DFT results

triclinic Cs4PdP2S8 (P-1, #2) was studied in r2SCAN+rVV10, where its bulk elastic modulus equals 16 GPa.

Within r2SCAN+rVV10, monoclinic AuSb5 (C2/m, #12) is found to have a bulk elastic modulus of 67 GPa.